crystal & case & functional & remark & result \\
\hline
gas-phase reaction BMe2(StBu) → BMe2 + StBu & - & r2SCAN-D4//PBE0-D3(BJ) & not checked against measurements & bond-breaking enthalpy at 298 K 417.7 kJ mol⁻¹ \\
gas-phase reaction Re(CF3)(CO)5 → Re(CO)5 + CF3 & - & PBE0-D3(BJ) & - & bond-breaking enthalpy at 298 K 253.5 kJ mol⁻¹; ΔS$_{rxn}$ at 298 K and 1 bar 171 J/(mol K) \\
gas-phase reaction Pb(OH)3 → Pb(OH)2 + OH & - & ωB97M(2)//PBE0-D3(BJ) & not checked against measurements & bond-breaking enthalpy at 298 K 86.6 kJ mol⁻¹ \\
gas-phase reaction InPhCl2 → InCl2 + Ph & - & r2SCAN-D4//PBE0-D3(BJ) & not checked against measurements & bond-breaking enthalpy at 298 K 271.7 kJ mol⁻¹ \\
the gas-phase reaction GaMe2(tBu) → GaMe2 + tBu & - & ωB97M-V//PBE0-D3(BJ) & not checked against measurements & bond-breaking enthalpy at 298 K 266.4 kJ mol⁻¹; Gibbs free energy of reaction at 298 K and 1 bar 214 kJ mol⁻¹; Gibbs free energy of reaction at 500 K and 1 bar 177 kJ mol⁻¹; Gibbs free energy of reaction at 700 K and 1 bar 141 kJ mol⁻¹ \\
gas-phase reaction AuCl(PEt3) → AuCl + PEt3 & - & PBE0-D3(BJ) & this method missed its lab check & bond-breaking enthalpy at 298 K 311.4 kJ mol⁻¹; ΔS$_{rxn}$ at 298 K and 1 bar 164 J/(mol K) \\
gas-phase reaction SiCl2(NCMe) → SiCl2 + MeCN & NCMe: acetonitrile & PBE0-D3(BJ) & not checked against measurements & bond-breaking enthalpy at 298 K 49.9 kJ mol⁻¹; ΔS$_{rxn}$ at 298 K and 1 bar 135 J/(mol K) \\
gas-phase reaction Ir(Me-amd)(chd) → Ir(chd) + Me-amd & Me-amd: N,N'-dimethylacetamidinato, chd: 1,3-cyclohexadiene & r2SCAN-D4//PBE0-D3(BJ) & not checked against measurements & bond-breaking enthalpy at 298 K 452.0 kJ mol⁻¹ \\